First-principles data

DFT-PBEsol gives W3MoTe8 in Pm a density of states within about 0.4 eV of the Fermi energy of 0.312 states/eV per atom.

Measurements on TeO2 (P43212) find a = 4.79 Å (α (paratellurite), single crystal) and a density of 5.99 g/cm³ (tetragonal, 298 K, X-ray density). DFT-PBE gives alpha-tellurium(IV) oxide a unit-cell parameter a of 4.976 angstrom, a c-axis lattice parameter of 7.628 angstrom, a calculated density of 5.613 g cm⁻³ and an average nearest-neighbor distance ⟨dNN⟩ of 1.912 angstrom.

PET-OMat-S (machine-learned potential) predicts that ordered SrI₀.₂₅Cl₁.₇₅ in Pm has a formation energy per atom of -2.53 eV/atom.

DFT-PBEsol gives RuNi in P4/mmm a formation energy per atom of 0.16 eV/atom.

Experiment gives SnSe (Fm-3m) a = 6.02 Å (halite, 298 K). Experiment gives SnSe (orthorhombic distorted rock salt, Pnma) a density of 6.18 g/cm³ (300 K). r²SCAN+rVV10 gives rock-salt tin(II) selenide a calculated density of 6.125 g cm⁻³, an average nearest-neighbor distance ⟨dNN⟩ of 2.992 angstrom, a unit-cell parameter a of 5.985 angstrom and a shortest interatomic distance involving Sn of 2.992 angstrom.

HSE06@PBE predicts that zircon-type yttrium orthoarsenate has a calculated Eg of 5.61 eV.

PET-MAD-S 1.6 (machine-learned potential) predicts that SrBi in Cmcm (remark: doubtful: it relaxed to a cell whose proportions differ from the given one's by over 8%) has a formation energy per atom of -0.90 eV/atom.

LAK gives Sc₄AsN₃ in Cm a calculated Eg of 1.63 eV.